Simulation summary

Compound	System	Functional	Remark	Result
α-cristobalite SiO2(101) slab terminated by 4.9 single Si–OH groups per nm² of surface	etch step (*O)2SnF2 + HCl(g) → (*O)SnClF2 + *OH (HCl breaking the Sn-O back bond; once the site has reacted with 1 HF; Sn in place of the reacting Si atom; the site also has a dative bond to *OH), simulation cell of 1.63 nm²	HSE06-D3(BJ)//r2SCAN+rVV10	not checked against measurements; a lower adsorbed state, with the proton already passed, may exist	reactant adsorption energy (negative if bound) -0.52 eV
Si(111) with a monolayer of H (one on each outermost Si atom)	etch step (*Si)3Si• + CH2F2(g) → (*Si)3SiF + CH2F(g) (the dangling bond taking F from CH2F2), simulation cell of 1.15 nm²	r2SCAN+rVV10	not checked against measurements	reactant adsorption energy (negative if bound) -0.17 eV; E(separated products) − E(separated reactants) -0.67 eV; reaction energy from separated reactants to adsorbed products -0.81 eV; energy required to desorb the volatile reaction product 0.14 eV
bare Ge(001)-2×1 surface	reaction GeH4(g) → GeH3* + H* (dissociative adsorption) at neighbouring atoms of two dimers in one row (bare Ge and bare Ge), A = 2.56 nm² per surface cell	r2SCAN+rVV10	not checked against measurements	adsorption energy before reaction (negative if bound) -0.40 eV; reaction energy ΔE, separated reactants → product -1.46 eV
α-phase Al2O3(0001) surface after hydroxylation, with an areal density of bridging OH of 15.3 nm⁻²	reaction O-H* + SiH2I2 → O-SiH2I* + HI (first ligand exchange), A = 1.37 nm² per surface cell	HSE06-D3(BJ)//r2SCAN+rVV10	not checked against measurements	adsorption energy before reaction (negative if bound) -1.02 eV; energy of reaction between isolated reactants and isolated products -0.44 eV; energy of reaction from isolated reactants to isolated products, at the best site identified -0.69 eV
ZrF4(100) in the β phase	ligand transfer F* + TiCl4 → Cl* + TiFCl3, which hands Cl to a top Zr atom (originally bonded to 6 F), surface area of 1.54 nm² per cell	ωB97M-V//r2SCAN+rVV10	not checked against measurements	adsorption energy before reaction (negative if bound) -0.94 eV; E_rxn, isolated reactants to isolated products 0.03 eV; reaction energy from the separated reactants to the adsorbed products, before desorption -0.58 eV; reaction energy of the product desorption step 0.61 eV
bare Ir(111)	reaction MoF6 → MoF5* + F* (dissociative adsorption), 1.02 nm² cell	rev-vdW-DF2//r2SCAN+rVV10	not checked against measurements	adsorption energy before reaction (negative if bound) -0.45 eV; energy change from the separated reactants to the product, at the best site located -0.28 eV
monoclinic HfO2(001) with a bridging hydroxyl coverage of 7.6 OH/nm²	reaction O-H* + HfCl4 → O-HfCl3* + HCl (first ligand exchange), A = 1.06 nm² per surface cell	r2SCAN+rVV10	not checked against measurements	adsorption energy before reaction (negative if bound) -2.85 eV; energy of reaction between isolated reactants and isolated products -1.56 eV; energy of reaction from isolated reactants to isolated products, at the best site identified -2.07 eV; reaction energy from separated reactants to adsorbed products, before desorption -2.07 eV; E_des (product) 0.51 eV
clean Si0.75Ge0.25(001)-2×1, strained to the lattice of Si (−1.0%)	reaction Si2H6(g) → Si2H5* + H* (dissociative adsorption) at the two atoms of one dimer (bare Ge and bare Ge), 2.36 nm² cell	r2SCAN+rVV10	not checked against measurements; one random arrangement of the alloy	adsorption energy before reaction (negative if bound) -0.59 eV; reaction energy ΔE, separated reactants → product -1.91 eV
clean (110)-oriented InP surface	reaction H2S(g) → SH* + H* (dissociative adsorption; SH goes to the In atom and H to the P atom) at two top atoms that surface each other across a trough (bare In and bare P), in-plane supercell area of 1.47 nm²	rev-vdW-DF2//r2SCAN+rVV10	not checked against measurements	reactant adsorption energy (negative if bound) -0.81 eV; product energy relative to the isolated reactants -0.85 eV
H/GaN(0001), with the reaction site excluded from the H coverage	reaction SiH4(g) + NH2* → NH(SiH3)* + H2(g) (exchange with a surface group; the two bonds swap partners) at a surface Ga atom, 3/4 ML H, with an H-terminated Ga neighbour, 1.05 nm² supercell	r2SCAN+rVV10	not checked against measurements; the surface rearranged as it relaxed	adsorption energy before reaction (negative if bound) -0.59 eV; energy of reaction between isolated reactants and isolated products -0.59 eV; reaction energy from separated reactants to adsorbed products, before desorption -0.83 eV; E_des (product) 0.24 eV
H-terminated Si(001)-(2×1)	reaction Si2H6(g) + H* → Si2H5* + H2(g) (exchange with a surface group; the molecule's Si atom gives one of its own H atoms to the leaving group, and takes the surface's) at a surface Ge atom next to Ge, A = 2.36 nm² per surface cell	RPBE//r2SCAN+rVV10	not checked against measurements	adsorption energy before reaction (negative if bound) 0.39 eV; energy of reaction between isolated reactants and isolated products 0.04 eV; reaction energy from separated reactants to adsorbed products, before desorption 0.11 eV; E_des (product) -0.07 eV
(0001) face of beta-Si3N4 carrying 6.0 OH and 6.0 NH groups per square nanometer	etch step (*N)2(*NH)SiF + HF(g) → (*N)2SiF2···*NH2 (HF adding across the Si-N back bond (to *NH)), simulation cell of 1.50 nm²	RPBE//r2SCAN+rVV10	not checked against measurements; the surface is metastable, as it has a lower form	reactant adsorption energy (negative if bound) -0.08 eV; ΔE (separated reactants → product) 0.89 eV
Si(001)-(2×1)-Cl surface, one C atom located just below the surface reaction site	reaction H2(g) + Cl* → H* + HCl(g) (exchange with a surface group; the two bonds swap partners) at a surface Si atom, A = 2.36 nm² per surface cell	RPBE//r2SCAN+rVV10	not checked against measurements	adsorption energy before reaction (negative if bound) 0.01 eV; energy of reaction between isolated reactants and isolated products 0.39 eV; reaction energy from separated reactants to adsorbed products, before desorption 0.42 eV; E_des (product) -0.03 eV
clean GaAs(001)-c(4×4)β	reaction AsH3(g) → AsH2* + H* (dissociative adsorption) at the two atoms of one dimer (bare As and bare As), the dimer is the middle one of its block, 1.28 nm² cell	RPBE//r2SCAN+rVV10	not checked against measurements	adsorption energy before reaction (negative if bound) 0.14 eV
SnF4(001) facet	ligand transfer F* + SiCl4 → Cl* + SiFCl3, which hands Cl to a top Sn atom (originally bonded to 6 F), surface area of 1.65 nm² per cell	HSE06-D3(BJ)//r2SCAN+rVV10	not checked against measurements	adsorption energy before reaction (negative if bound) -0.33 eV; E_rxn, isolated reactants to isolated products -0.86 eV; reaction energy from the separated reactants to the adsorbed products, before desorption -1.26 eV; reaction energy of the product desorption step 0.40 eV
hydroxyl-covered β-Ga2O3(010) surface bearing 5.8 terminal and 5.8 bridging OH groups nm⁻²	reaction (O)2GaMe* + H2O → (O)2Ga(OH)* + CH4 (co-reactant's ligand exchange; following O-H* + GaMe3 → O-GaMe2* + CH4 and then O-H* + O-GaMe2* → (O)2GaMe* + CH4; the grafted Ga is bonded to two O and two OH of the surface), A = 1.37 nm² per surface cell	HSE06-D3(BJ)//r2SCAN+rVV10	not checked against measurements	adsorption energy before reaction (negative if bound) -1.05 eV; energy of reaction between isolated reactants and isolated products -0.37 eV; energy of reaction from isolated reactants to isolated products, at the best site identified -0.76 eV; reaction energy from separated reactants to adsorbed products, before desorption -0.63 eV; E_des (product) 0.25 eV
clean Si(001)-(2×1) with one subsurface Ga atom just below the reaction site	reaction BH3(g) → BH2* + H* (dissociative adsorption) at the two atoms of one dimer (bare Si and bare Si), A = 2.36 nm² per surface cell	RPBE//r2SCAN+rVV10	not checked against measurements	adsorption energy before reaction (negative if bound) -1.65 eV; reaction energy ΔE, separated reactants → product -1.58 eV
F-terminated wurtzite ZnO(10-10) with 11.9 F/nm²	ligand transfer F* + Sn(acac)2 → acac* + SnF(acac), which hands acac to a top Zn atom (originally bonded to 4 F and 1 O), surface area of 1.34 nm² per cell	ωB97M-V//r2SCAN+rVV10	not checked against measurements; the surface is metastable, as it has a lower form	adsorption energy before reaction (negative if bound) -1.62 eV; reaction energy from the separated reactants to the adsorbed products, before desorption -2.41 eV; ΔE_rxn (separated reactants → separated products, lowest-energy surface configuration found) -1.00 eV
bare Si(001)-2×1 surface	reaction AsH3(g) → AsH2* + H* (dissociative adsorption; AsH2 goes to the Si atom and H to the Sb atom) at the two atoms of one dimer (bare Si and bare Sb), A = 2.36 nm² per surface cell	r2SCAN+rVV10	not checked against measurements; the adsorbed state is at another site	adsorption energy before reaction (negative if bound) -0.94 eV
clean molybdenum (110) surface	reaction BH3 → BH2* + H* (dissociative adsorption), A = 1.12 nm² per surface cell	RPBE//r2SCAN+rVV10	not checked against measurements	adsorption energy before reaction (negative if bound) -2.43 eV; reaction energy ΔE, separated reactants → product -2.33 eV; energy change from the separated reactants to the product, at the best site located -2.63 eV
bare palladium (111) facet	etch step NF3(g) → F (on 3 Pd) + NF2 (on 1 Pd) (NF3 breaking its N-F bond), surface area of 1.05 nm² per cell	RPBE//r2SCAN+rVV10	not checked against measurements; its electronic state is in doubt	adsorption energy before reaction (negative if bound) 0.36 eV; ΔE_rxn (separated reactants → product) -0.64 eV